First-principles data

We ran r2SCAN+rVV10 on the etch step (*Si)GeH3 + H(g) → *Si• + GeH4(g) (H• breaking the last Ge-Si back bond, from the Ge side) on H/Si(111) at a coverage of one H on every top-layer Si atom (in-plane cell area of 1.15 nm²) (remark: its k-points omit Γ, so the gap may be too wide) and found that its calculated gap of the thin slab with its surface states (before the step) is 1.43 eV and its calculated gap of the thin slab with its surface states (after the step, with any gaseous product gone) is 1.11 eV. When the etch step (*O)3Si(CH3) + HF(g) → (*O)3SiF + CH4(g) (HF replacing CH3) on α-cristobalite SiO2(101) surface with 4.9 single silanols/nm² (in-plane cell area of 1.63 nm²) is calculated with HSE06-D3(BJ)//r2SCAN+rVV10, the calculated gap of the thin slab with its surface states (before the step) is 7.56 eV, the highest occupied level of the slab (before the step, relative to vacuum) is -8.83 eV, the lowest unoccupied level of the slab (before the step, relative to vacuum) is -1.27 eV, the calculated gap of the thin slab with its surface states (at the transition state) is 7.54 eV, the calculated gap of the thin slab with its surface states (after the step, with any gaseous product gone) is 7.67 eV and the highest occupied level of the slab (after the step, with any gaseous product gone, relative to vacuum) is -9.10 eV. We ran HSE06-D3(BJ)//r2SCAN+rVV10 on the etch step (*N)2(*NH)SiBr + HF(g) + H2O(g) → (*N)2SiBrF···*NH2 + H2O(g) (HF adding across the Si-N back bond (to *NH), with H2O as the proton's relay) on β-Si3N4(0001) with 6.0 NH2 and 6.0 NH per nm² (1.50 nm² cell) and found that its calculated gap of the thin slab with its surface states (before the step) is 4.42 eV, its highest occupied level of the slab (before the step, relative to vacuum) is -5.16 eV and its lowest unoccupied level of the slab (before the step, relative to vacuum) is -0.74 eV.